At the ωB97X-D3(BJ) level, gaseous NbF5(SMe2)⁺ (doublet, in loosely held pieces, cation of: (dimethyl sulfide)pentafluoroniobium) shows a distance between the closest pair of niobium and fluorine atoms of 1.821 angstrom and a Nb–S distance of 4.482 angstrom.